Q: What does r²SCAN give for TiNbGe2 (P2/m)?
A: The density of states within about 0.2 eV of the Fermi energy is 0.491 states/eV per atom, the mean Fermi speed is 4.706 10⁵ m/s, the Drude plasma energy ħω_p averaged over directions is 4.880 eV and the direction-averaged ρλ is 12.76 10⁻¹⁶ Ω m².

Q: What does TPSS give for AlCuZr (P63/mmc)?
A: The density of states within about 0.2 eV of the Fermi energy is 0.818 states/eV per atom.